Compound & Functional & Remark & E$_{f}$ (vs. CH$_{4}$(g), H$_{2}$(g)) [eV] \\
\hline
cyclo[C(C(C)(CH))CHCHCCHCH] adsorbed on Ru(10-11) & rev-vdW-DF2 & this method missed its lab check & 8.02 \\